Simulation summary

crystal & case & method & remark & initial-state O 1s core-level shift (CLS) from the mean O binding energy in the defect-free film [eV] & O 1s binding energy shift in the initial-state approximation, relative to the same atom without the defect [eV] \\
\hline
a-In–Ga–Zn–O with cation ratio In:Ga:Zn = 3:2:1 & O atom (bonded to 1 In and 2 Ga; 3.47 Å from the defect) at an O vacancy (charge +2; the missing O was bonded to 1 In and 2 Ga; nearest metals In at 2.2 Å, Ga at 2.4 Å, Ga at 3.2 Å, In at 3.7 Å and Ga at 3.8 Å) & r²SCAN & not checked against measurements; a learned potential made the glass; without the cell's charged background, about 0.2 eV higher per unit of positive charge; with the core hole its sign may differ & -0.28 & 0.26 \\